r²SCAN predicts that orthorhombic Pb3Ge5 (space group Pmm2, #25) has an E_f of 0.19 eV/atom. rev-vdW-DF2 predicts that rhombohedral CuY2Te (space group R3m, #160) has an E_f of -0.75 eV/atom. PBEsol gives orthorhombic ZnHgCdSe3 (space group Pmm2, #25) an E_f of -0.47 eV/atom. r²SCAN+D3(BJ) gives monoclinic BiScKCsS4 (space group P2/m, #10) an E_f of -1.54 eV/atom. WC predicts that SrSe3 (space group P-421m) has an E_f of -1.01 eV/atom. LDA gives In2Al4P3As3 (space group P3m1) an E_f of -0.40 eV/atom. vdW-DF-cx predicts that hexagonal Pd2La2GeAs (space group P-6m2, #187) (remark: doubtful: it includes the strain energy of another functional's geometry) has an E_f of -1.09 eV/atom. PBEsol predicts that orthorhombic Ru2VTiN2 (space group Imm2, #44) has an E_f of -0.61 eV/atom. r²SCAN predicts that monoclinic TaLa2LiO6 (space group P2_1/c, #14) has an E_f of -3.40 eV/atom. r²SCAN predicts that tetragonal ordered Zr0.5Ti1.5Ta (space group P4/mmm, #123) has an E_f of 0.11 eV/atom. rVV10 predicts that rhombohedral NiFeLa2O6 (space group R-3, #148) has an E_f of -2.54 eV/atom. GAM predicts that tetragonal Sn4AuRu (space group P4/mmm, #123) has an E_f of -0.03 eV/atom. HSE06 gives orthorhombic Zr4Pt3HfN2 (space group Fmmm, #69) an E_f of -0.52 eV/atom. SevenNet-l3i5 (machine-learned potential) gives hexagonal Al3Cu2Sr (space group P6/mmm, #191) an E_f of -0.30 eV/atom. HSE06 gives Na5PS (space group P4/mmm) an E_f of -0.67 eV/atom. PBEsol gives cubic CdNaRb2F6 (space group Fm-3m, #225) an E_f of -2.32 eV/atom. HSE06 gives tetragonal cesium lead bromide (CsPbBr3) (space group I4/mcm, #140) an E_f of -1.46 eV/atom. r²SCAN predicts that orthorhombic ordered Hf0.5ZrTi0.5N (space group Amm2, #38) has an E_f of -1.37 eV/atom. PBEsol+D3(BJ) predicts that SrCu3Ag2 (space group Imm2) has an E_f of 0.08 eV/atom. r²SCAN+rVV10 predicts that hexagonal In2CuIrMg4 (space group P-6m2, #187) has an E_f of -0.23 eV/atom. rev-vdW-DF2 gives Cd2SrWO6 (space group C2/m) (remark: doubtful: it includes the strain energy of another functional's geometry) an E_f of -2.02 eV/atom. TPSS predicts that monoclinic MgAs3P (space group Pc, #7) has an E_f of -0.26 eV/atom. r²SCAN predicts that rhombohedral AlB4Sb5 (space group R3m, #160) has an E_f of 0.32 eV/atom. rVV10 gives hexagonal Ni6TiP4 (space group P-6m2, #187) an E_f of -0.49 eV/atom.